Calculations on the (100) surface of Ge2Si [C2/m] (11.9 Å film, hydrogen-capped) with DFT-PBE yield a theoretical band gap of 0.97 eV. Calculations on ordered Ga0.75Al0.25P0.5As0.5(010) surface [No. 8] (film thickness 5.9 Å) with DFT-PBEsol yield an ionization energy of 5.27 eV. With DFT-r2SCAN, we obtain for the neutral Si vacancy (site 3 of 4) in TiTaSi4 [No. 38] (30-atom supercell) a mean outward shift of the defect site's first shell of neighbours of -0.024 Å and a largest shift of a host atom of 0.148 Å. With SevenNet-l3i5 (machine-learned potential), we obtain for the (111) surface plane of copper (Cu) [No. 225] (film thickness 4.1 Å) a surface energy of 1.31 J/m2. Measurements on Cu (Fm-3m) find a mean surface energy of 1.65 J/m² (solid-vapour). Calculations on substitutional As on the Si site (site 5 of 5) in ordered Sn0.25Ge0.125Si0.625 [No. 160] (substituted fraction x = 1/20) with DFT-PBE yield a substitution energy of 0.19 eV. Calculations on Zn2PI(11-20) surface [No. 156] (film thickness 8.1 Å) with revPBE+D3 yield an ionization energy of 5.24 eV. With DFT-PBE, we obtain for anatase-type tin dioxide(001) surface (film thickness 20.8 Å) a work function of 6.37 eV. When SnO2 (rutile, P42/mnm) is measured, the work function is 4.9 eV (nominal, varies with doping and surface). With DFT-PBE, we obtain for Zr4PtZn(100) surface [No. 12] (film thickness 5.4 Å) (remark: doubtful: the cell's symmetry or starting geometry may have kept it from a lower structure) a density of states within about 0.2 eV of the Fermi level of 1.357 states/eV per atom. Calculations on BaPI(010) surface [No. 9] (film thickness 12.7 Å) with DFT-r2SCAN (remark: doubtful: the cells may differ in a second way, such as a distortion that only some of them made, so their differences needn't come from the stated change) yield a surface energy of -0.31 J/m2. Calculations on TiNiSi2(001) surface [No. 59] (film thickness 14.5 Å) with RPBE yield a surface energy of 1.13 J/m2. Calculations on hexagonal cadmium telluride(10-10) surface (film thickness 11.9 Å) with WC yield an ionization energy of 5.30 eV. As measured, CdTe (F-43m) has an ionisation energy of 5.8 eV. With DFT-PBEsol, we obtain for InGa2Al3P3As3 [No. 8] a Vickers hardness (empirical estimate) of 6.277 GPa, a longitudinal speed of sound in a polycrystal of 5.673 km/s, a transverse speed of sound in a polycrystal of 3.204 km/s and an elastic Debye temperature of 376.9 K. With DFT (LDA), we obtain for Au3Mg2(0001) surface [No. 164] (film thickness 5.6 Å) (remark: doubtful: it includes the strain energy of another functional's geometry) a surface energy of 0.98 J/m2. With PET-MAD-S 1.6 (machine-learned potential), we obtain for substitutional S on the N site (next to 2 Hf and 4 Ti) in ordered Hf1.5Ti0.5CN [No. 99] (substituted fraction x = 1/8) a substitution energy of 1.26 eV. Calculations on Zn2PBr [No. 160] with PET-OMAD-S+D3(BJ) (machine-learned potential) yield an elastic constant C44 of 8.70 GPa and a Poisson's ratio (Hill average) of 0.321. Calculations on NbNBr [P3m1] with PET-OMAD-S (machine-learned potential) (remark: doubtful: it includes the strain energy of another functional's geometry) yield a formation energy of -0.79 eV/atom.